First-principles data

LiCuIn2Te4 (I-4, No. 82) / Boltzmann equation in r2SCAN / fraction of the phonon thermal conductivity carried by interband tunneling at 300 K (r2SCAN BTE): 0.83 % / lattice thermal conductivity anisotropy ratio κ_max/κ_min at 300 K (BTE, r2SCAN): 1.04 / lattice contribution to the thermal conductivity along the least conducting axis at 300 K, calculated by solving the BTE with the r²SCAN functional: 5.82 W/m·K / average frequency-normalised phonon linewidth at 300 K (Boltzmann transport, r2SCAN): 1.86 % / r2SCAN BTE lattice thermal conductivity at 300 K, averaged over x, y and z: 5.89 W/m·K
ZnNiAs2O7 (P2_1/c, No. 14) / r2SCAN+U / maximum magnetic moment on an individual atom: 1.69 Bohr magnetons / saturation magnetisation μ_0M_s: 0.00 T / ferromagnetic stabilization energy relative to the lowest competing magnetic order: -2 meV per magnetic atom
Mg4CdTe5 (I-4, No. 82), (312) facet / r2SCAN+rVV10 / specific surface energy: 0.45 J m⁻²
Al2MoO6 (P42/mnm) / Boltzmann equation in the hybrid HSE06 / relative weight of the Wigner coherence term in κ_lat at 300 K (BTE with the HSE06 hybrid functional): 8.55 % / max-to-min anisotropy ratio of the phonon thermal conductivity at 300 K from HSE06 BTE calculations: 1.22 / lowest directional lattice thermal conductivity at 300 K from the Boltzmann transport equation with HSE06: 8.50 W/m·K / mode-averaged phonon linewidth normalized by frequency at 300 K with the HSE06 hybrid functional: 2.6 % / HSE06 lattice thermal conductivity κ_lat at 300 K, averaged over x, y and z: 9.77 W/m·K
Al2Ge2O7 (C2/c, No. 15) / r2SCAN / optical dielectric constant: 2.96 / lowest optical phonon frequency ω_opt(Γ): 105 cm-1 / wavenumber of the highest vibrational mode at the Brillouin zone center with TO–LO splitting: 1037 cm-1 / average polar-mode frequency ⟨ω⟩: 314 cm-1
PbTi2O5 (C2, No. 5) / r2SCAN / magnetic moment per atom: 0.00 μ_B/atom
double perovskite Ca2AlNbO6 / r2SCAN / shear modulus: 111 GPa / E-modulus: 277 GPa
Sn4SbTe5 (I4/mmm) / r2SCAN+rVV10 / ΔHf: -0.21 eV per atom
MgInF5 (C2/c) / HSE06 / κph(300 K) along a from HSE06 Boltzmann transport calculations: 3.77 W/m·K / bb component of the lattice thermal conductivity tensor at 300 K (BTE with HSE06 force constants): 2.43 W/m·K / HSE06 lattice thermal conductivity κ_lat in the c direction at 300 K from the phonon Boltzmann equation: 2.05 W/m·K / phonon MFP at 50% of cumulative κL at 300 K from the HSE06 Boltzmann transport equation: 12.7 nm / directionally averaged lattice thermal conductivity κL of the isotopically pure crystal at 300 K from the HSE06 phonon BTE: 2.89 W/m·K / fraction of the scattering of heat-carrying phonons arising from four-phonon (4ph) processes in an HSE06 Boltzmann transport calculation at 300 K: 19.5 %
YAl3Cl12 (P3112) / r2SCAN+rVV10 / magnetic moment per atom: 0.00 μ_B/atom
Zr4CuAl (I422) / r2SCAN / incompressibility: 109 GPa
Mg2CdZn2S5 (I-4m2, No. 119) / Boltzmann equation in r2SCAN+rVV10 / fraction of the phonon thermal conductivity carried by interband tunneling at 300 K (r2SCAN BTE): 1.86 % / lattice thermal conductivity anisotropy ratio κ_max/κ_min at 300 K (BTE, r2SCAN): 1.72 / lattice contribution to the thermal conductivity along the least conducting axis at 300 K, calculated by solving the BTE with the r²SCAN functional: 6.20 W/m·K / average frequency-normalised phonon linewidth at 300 K (Boltzmann transport, r2SCAN): 1.41 % / direction-averaged lattice thermal conductivity κL at 300 K from dispersion-corrected r2SCAN: 9.2 W/m·K
FeSi-type OsSi (P2_13, No. 198) / r2SCAN / magnetic moment per atom: 0.00 μ_B/atom
SrLu2O4 (Cmcm, No. 63), temperature: 300 / HSE06 / HSE06 lattice thermal conductivity κ_lat in the c direction at 300 K from the phonon Boltzmann equation: 5.91 W/m·K
CaMnSb2 (P4/nmm, No. 129) / r2SCAN / density ρ: 5.38 g/cc / formation energy ΔEcp relative to the most competing phases: -20 meV atom⁻¹ / E_coh per atom: 3.29 eV per atom / electronic DOS g(EF): 0.16 per eV per atom [measured: CaMnSb2 (SrZnSb2 type, Pnma): density = 5.43 g/cm³ (single crystal, X-ray density, X-ray diffraction)]
YPt2Sn (P6_3/mmc, No. 194), wavelength: 555, thickness: 200 / PBEsol, from the optical spectrum / intraband plasma frequency: 4.78 eV